Calculated properties

Crystal; Symmetry; Case; Functional; Remark; Result
Co₃Pd; P-3m1; [0001] axis strained uniaxially by +3%; MEAM (force field); -; "energy relative to the unstrained structure 9.167 meV/atom; stress along the uniaxial loading direction (positive for tension) 7.982 GPa"
CdHgZnS₃; P3m1; (0001)-plane biaxial strain: -1%; Stillinger-Weber (force field); -; "energy relative to the unstrained structure 2.051 meV/atom; average in-plane normal stress (+ tensile, − compressive) -1.436 GPa"
In2GaAlN4; I-4; -1.5% biaxial strain in the (001) plane; SevenNet-0+D3(BJ) (machine-learned potential); -; "energy relative to the unstrained structure 3.415 meV/atom; average in-plane normal stress (+ tensile, − compressive) -2.832 GPa"
SiGe; Cm; -3% biaxial strain in the (010) plane, other dimensions held; PBEsol; doubtful; energy relative to the unstrained structure 26.34 meV/atom
LuBa₂Cu₃O₆; P4/mmm; (001)-plane biaxial strain: -2.4%; PBEsol; -; "energy relative to the unstrained structure 16.09 meV/atom; average in-plane normal stress (+ tensile, − compressive) -7.913 GPa"
Mg2GaAl3O8; Cm; -2.4% uniaxial strain along [010]; PBEsol; -; "energy relative to the unstrained structure 3.135 meV/atom; stress along the uniaxial loading direction (positive for tension) -4.058 GPa"
HfTi₃Si₂Ge₂; Pm; (001)-plane biaxial strain: -1.5%; PET-OMAD-S (machine-learned potential); -; "energy relative to the unstrained structure 5.237 meV/atom; average in-plane normal stress (+ tensile, − compressive) -3.613 GPa"
hunchunite (Au₂Pb); -; biaxially strained by +3.6% in the (110) plane, cell otherwise fixed; SevenNet-0 (machine-learned potential); -; "energy relative to the unstrained structure 25.88 meV/atom; average in-plane normal stress (+ tensile, − compressive) 4.549 GPa"
KLiTa2O6; R3; +1.5% biaxial strain in the (0001) plane; SevenNet-l3i5 (machine-learned potential); -; "energy relative to the unstrained structure 4.168 meV/atom; average in-plane normal stress (+ tensile, − compressive) 3.761 GPa"
BiSb₃Se₃Te₃; -; 2D form, uniaxial ΔL/L_0 = +3% along the in-plane direction orthogonal to a shortest lattice vector; PBE+D3(BJ); -; "energy relative to the unstrained structure 4.869 meV/atom; 2D uniaxial stress σ (positive in tension) 1.681 N/m"
Ba₂TiVS₆; P-3m1; [11-20] axis strained uniaxially by +1.5%; PBEsol; -; "energy relative to the unstrained structure 0.933 meV/atom; stress along the uniaxial loading direction (positive for tension) 1.022 GPa"
copper iron tin sulfide; Fmm2; biaxially strained by +4.5% in the (100) plane, cell otherwise fixed; PET-OMat-S (machine-learned potential); -; "energy relative to the unstrained structure 35.11 meV/atom; average in-plane normal stress (+ tensile, − compressive) 5.655 GPa"
zinc-blende aluminium phosphide; F-43m; biaxially strained by +2.25% in the (001) plane, cell otherwise fixed; RPBE; -; "energy relative to the unstrained structure 11.35 meV/atom; average in-plane normal stress (+ tensile, − compressive) 3.691 GPa"
Ga₃As₂Sb; P3m1; (0001)-plane biaxial strain: -2%; PET-MAD-S 1.6 (machine-learned potential); -; "energy relative to the unstrained structure 8.430 meV/atom; average in-plane normal stress (+ tensile, − compressive) -2.820 GPa"
In₃P₂As; P3m1; biaxially strained by +1.5% in the (0001) plane, cell otherwise fixed; LDA; -; "energy relative to the unstrained structure 5.619 meV/atom; average in-plane normal stress (+ tensile, − compressive) 2.251 GPa"
ordered W₀.₈Mo₀.₂N; P-6m2; [0001] axis strained uniaxially by -1%; MACE-MPA-0 (machine-learned potential); -; "energy relative to the unstrained structure 2.609 meV/atom; stress along the uniaxial loading direction (positive for tension) -8.464 GPa"
Ge₂PtS₃Se₃; -; 2D form, in-plane ε_xx = ε_yy = +0.5%; PBE; -; "energy relative to the unstrained structure 0.463 meV/atom; mean in-plane stress (σ_xx + σ_yy)/2 (negative in compression) 0.509 N/m"
ordered Ta₀.₅Nb₀.₅N; C2; [100] axis strained uniaxially by -3.6%; PET-OMat-S (machine-learned potential); -; "energy relative to the unstrained structure 25.28 meV/atom; stress along the uniaxial loading direction (positive for tension) -21.28 GPa"
Ba₂SrTi₃O₉; Pmm2; [010] axis strained uniaxially by +1%; MACE-MPA-0 (machine-learned potential); -; "energy relative to the unstrained structure 0.775 meV/atom; stress along the uniaxial loading direction (positive for tension) 1.905 GPa"
ordered HgSe₀.₈Te₀.₂; I-4m2; [001] axis strained uniaxially by -2%; Stillinger-Weber (force field); -; "energy relative to the unstrained structure 1.290 meV/atom; stress along the uniaxial loading direction (positive for tension) -0.699 GPa"
Ti₅WC₃; Cm; +3.38% [010]/[100] shear strain; GFN1-xTB (tight binding); -; "energy relative to the unstrained structure 4.330 meV/atom; shearing stress 3.414 GPa"
Li₂BiNbO₆; R3; [0001] axis strained uniaxially by +1%; PBEsol; -; "energy relative to the unstrained structure 0.513 meV/atom; stress along the uniaxial loading direction (positive for tension) 1.781 GPa"
Li₂HfMoO₆; R3; (0001)-plane biaxial strain: +0.8%; PET-OMat-S (machine-learned potential); -; "energy relative to the unstrained structure 1.289 meV/atom; average in-plane normal stress (+ tensile, − compressive) 2.134 GPa"
Cs₂SnGeBr₃Cl₃; Pmmm; (001)-plane biaxial strain: +1.5%; PET-OMAD-S+D3(BJ) (machine-learned potential); -; "energy relative to the unstrained structure 2.897 meV/atom; average in-plane normal stress (+ tensile, − compressive) 0.930 GPa"